Computed values

1. gamma-CuMoO₄, Li substitutional on Cu (LiCu) (site 1 of 3), 1 in 6: PBEsol+DMFT largest lasting moment of a d shell in the paramagnet 0.946 μB, largest instantaneous moment of a d shell 1.008 μB
2. monoclinic Sc₂Cu₆Ge (C2/m): SevenNet-0 (machine-learned potential) (remark: doubtful: it relaxed to a cell whose proportions differ from the given one's by over 8%) bulk modulus 105 GPa
3. tetragonal K₂VFCl₄ (P4/mmm), neutral vacant K site (Va_K), 32-atom cell: r2SCAN+rVV10 density of states within about 0.4 eV of the Fermi level 0.237 states/eV per atom, spin polarisation near the Fermi level 100 %, net spin moment of the cell 7 μB, largest spin moment on one atom 1.449 μB
4. zircon-type ScVO4 (I41/amd), (110) surface, 7.2 Å film: vdW-DF3-opt2 ionization energy 7.90 eV
5. tetragonal Hf₃Zr₃TiN₇ (I4mm): mBEEF density of states within about 0.4 eV of the Fermi level 0.339 states/eV per atom
6. monoclinic InGa₂Al₂P₃Sb₂ (C2): r2SCAN meta-GGA (remark: doubtful) electron effective mass 0.16 electron masses
7. tetragonal In₂SnS (I4̄2d), (110) slab, 6.6 Å film: MS0 (remark: doubtful: it includes the strain energy of another functional's geometry) surface energy 0.42 J/m²
8. tetragonal BaCaSb (P4/nmm): PET-OMat-S (machine-learned potential) formation energy -0.86 eV per atom
9. CdZn3STe3 (Pm), neutral Zn vacancy (site 3 of 3), 32-atom cell, from the pure elements: r2SCAN meta-GGA formation energy 2.92 eV
10. CdHg4SeS4 (P1): HSE06 hybrid DFT calculated band gap 0.59 eV
11. tetragonal Mg₄RhNi (I422), neutral O in an interstitial position (Oᵢ), 24-atom cell, from the pure elements: HSE06 hybrid DFT (remark: doubtful: it includes the strain energy of another functional's geometry) formation energy -3.42 eV
12. orthorhombic InGaBSb₃ (Imm2): r2SCAN meta-GGA density of states within about 0.2 eV of the Fermi level 0.043 states/eV per atom
13. monoclinic Pd₆Au₂Ag (C2/m): TM density of states within about 0.2 eV of the Fermi level 1.155 states/eV per atom
14. tetragonal AgCu₂ (I4/mmm), (110) slab, 3.8 Å film: r2SCAN meta-GGA mean distance to the nearest neighbour 2.457 Å, distance between the film's outermost nuclei 2.119 Å, shortest distance between two atoms 2.352 Å
15. Ba2Ti6O13 (C2/m), La substituting for Ti (site 3 of 3), 1 in 12: PET-OMAD-S (machine-learned potential) substitution energy 2.41 eV
16. La2Sc3 (R-3m): r2SCAN meta-GGA formation energy 0.08 eV per atom
17. ε-Fe₃Ge, Ru substitutional on Ge (RuGe), 1 in 6: r2SCAN meta-GGA lattice constant a 5.150 Å, lattice constant c 4.301 Å, mean distance from the doped site to its 12 nearest neighbours 2.637 Å, change in volume per atom 0.947 %
18. NaLi2AsO4 (Pmn21): HSE06 hybrid DFT calculated widest gap near the Fermi level 6.154 eV, calculated gap between filled and empty levels 6.154 eV
19. hexagonal LaZrNi₈B₂ (P6/mmm), neutral La-on-Ni antisite defect (LaNi) (6-fold site), 36-atom cell, from the pure elements: r2SCAN meta-GGA formation energy 1.44 eV
20. rhombohedral HfTa₂MoC₃ (R3m), (112̄0) slab, 6.2 Å film: r2SCAN meta-GGA density of states within about 0.2 eV of the Fermi level 0.576 states/eV per atom
21. rhombohedral Fe₃Co₂Ni₂ (R3m), Pd substitutional on Ni (PdNi) (site 2 of 2), 25% Pd: DFT (PBEsol) lattice constant a 2.507 Å, lattice constant c 43.02 Å, mean distance from the doped site to its 12 nearest neighbours 2.577 Å, change in volume per atom 4.061 %
22. hexagonal Sc₂As (P6̄2m): HSE06 hybrid DFT density of states within about 0.2 eV of the Fermi level 0.655 states/eV per atom
23. monoclinic Sr₁₂SiGe₃O₄ (Pm): DFT (PBEsol) calculated band gap 0.29 eV
24. triclinic LiCl₂ (P1̄), Na substitutional on Li (NaLi), 1 in 8: r2SCAN meta-GGA (remark: doubtful: it includes the strain energy of another functional's geometry) substitution energy 0.07 eV
25. triclinic MgHg₅SeTe₅ (P1): HSE06 hybrid DFT calculated gap between filled and empty levels 0.193 eV
26. tetragonal Pt₉Sn₂Sb (P4/mmm), neutral N in an interstitial position (Nᵢ), 24-atom cell, from the pure elements: r2SCAN meta-GGA formation energy 4.03 eV
27. tetragonal IrCoNi₂Al₄ (I4mm), (100) slab, 4.0 Å film: r2SCAN meta-GGA mean distance to the nearest neighbour 2.471 Å, distance between the film's outermost nuclei 2.148 Å, shortest distance between two atoms 2.454 Å
28. tetragonal RhPd₈ (I4/mmm), neutral vacant Pd site (VPd) (next to 11 Pd and 1 Rh), 27-atom cell: r2SCAN meta-GGA density of states within about 0.4 eV of the Fermi level 1.690 states/eV per atom
29. orthorhombic ZrSnSSe₃ (Pmn2₁), ultrathin sheet, 2 layers: TASK (remark: doubtful) ionization energy 6.28 eV
30. rock-salt CdSe, Er substitutional on Cd (ErCd), 1 in 16: r2SCAN meta-GGA (remark: doubtful: it includes the strain energy of another functional's geometry) substitution energy -3.44 eV
31. HgZn2S3 (Imm2), (100) surface, 3.9 Å film: HSE06 hybrid DFT calculated smallest direct gap 3.164 eV
32. triclinic Bi₂Si₃O₈Br (P1), middle pair: HSE06 hybrid DFT (remark: doubtful: it includes the strain energy of another functional's geometry) interaction energy of the pair (negative for attraction) -4.729 eV